Crystal & System & Theory & Result \\
\hline
gaseous FeS2⁺ & quartet, rearranged, cation of: iron disulfide & ωB97X-D3(BJ) & E_ZPE 0.080 eV \\
gaseous SnMeF⁺ & doublet, cation of: fluoro(methyl)tin & ωB97X-D3(BJ) & E_ZPE 0.983 eV; harmonic frequency of the softest vibrational mode 63 cm⁻¹; highest ν_harm 3248 cm⁻¹ \\
gaseous Pt(CO)3(PH3)⁺ & doublet, cation of: tricarbonyl(phosphine)platinum & ωB97X-D3(BJ) & E_ZPE 1.409 eV \\
gaseous SbOF⁺ & doublet, cation of: fluorooxoantimony & ωB97X-D3(BJ) & E_ZPE 0.102 eV \\
gaseous IrOCl⁺ & doublet, cation of: chlorooxoiridium & ωB97X-D3(BJ) & E_ZPE 0.110 eV \\
gaseous TiF(NH2)⁻ & doublet, anion of: amidofluorotitanium & ωB97X-D3(BJ) & E_ZPE 0.667 eV; harmonic frequency of the softest vibrational mode 97 cm⁻¹; highest ν_harm 3654 cm⁻¹ \\
gaseous MoOCl(OtBu)⁺ & doublet, cation of: (tert-butoxo)chlorooxomolybdenum & ωB97X-D3(BJ) & E_ZPE 3.568 eV \\
gaseous InMe2(iPr)⁺ & doublet, cation of: isopropyldimethylindium & ωB97X-D3(BJ) & E_ZPE 4.449 eV \\
gaseous WOCl4(C2H4)⁺ & doublet, rearranged, cation of: tetrachloro(ethylene)oxotungsten & ωB97X-D3(BJ) & E_ZPE 1.684 eV \\
gaseous MoO2ClI & name: chloroiododioxomolybdenum & ωB97X-D3(BJ) & E_ZPE 0.246 eV; harmonic frequency of the softest vibrational mode 93 cm⁻¹; highest ν_harm 1108 cm⁻¹ \\
gaseous Hf(NCO)3⁻ & singlet, anion of: tris(isocyanato)hafnium & ωB97X-D3(BJ) & E_ZPE 1.039 eV \\
gaseous HfCpF2 & name: (cyclopentadienyl)difluorohafnium & ωB97X-D3(BJ) & E_ZPE 2.402 eV \\
gaseous Fe(OH)⁺ & quintet, cation of: hydroxoiron & ωB97X-D3(BJ) & E_ZPE 0.312 eV \\
gaseous TaCl3(OMe)⁻ & singlet, anion of: trichloro(methoxo)tantalum & ωB97X-D3(BJ) & E_ZPE 1.226 eV \\
gaseous Zn(MeCp)⁺ & singlet, cation of: (methylcyclopentadienyl)zinc & ωB97X-D3(BJ) & E_ZPE 3.054 eV \\
gaseous SnCl3(OAc)⁺ & doublet, rearranged, cation of: (acetato)trichlorotin & ωB97X-D3(BJ) & E_ZPE 1.456 eV \\
gaseous OsOF4 & name: tetrafluorooxoosmium & ωB97X-D3(BJ) & E_ZPE 0.359 eV; harmonic frequency of the softest vibrational mode 91 cm⁻¹; highest ν_harm 1184 cm⁻¹ \\
gaseous InCl2(NiPr2)⁺ & doublet, cation of: dichloro(diisopropylamido)indium & ωB97X-D3(BJ) & E_ZPE 5.363 eV \\
gaseous TaOCl3⁺ & doublet, cation of: trichlorooxotantalum & ωB97X-D3(BJ) & E_ZPE 0.171 eV; harmonic frequency of the softest vibrational mode 60 cm⁻¹; highest ν_harm 727 cm⁻¹ \\
gaseous GaCl2(OtBu) & name: (tert-butoxo)dichlorogallium & ωB97X-D3(BJ) & E_ZPE 3.521 eV \\
gaseous SiHEt3⁺ & doublet, cation of: triethylsilane & ωB97X-D3(BJ) & E_ZPE 5.549 eV \\
gaseous cyclopentanone⁺ & doublet, cation of: cyclopentanone & ωB97X-D3(BJ) & E_ZPE 3.263 eV \\
gaseous SnH3(SH)⁺ & doublet, cation of: trihydrido(sulfanyl)tin & ωB97X-D3(BJ) & E_ZPE 0.791 eV; harmonic frequency of the softest vibrational mode 116 cm⁻¹; highest ν_harm 2694 cm⁻¹ \\
gaseous GeN⁻ & singlet, anion of: germanium mononitride & ωB97X-D3(BJ) & E_ZPE 0.065 eV; harmonic frequency ωe 1043 cm⁻¹ \\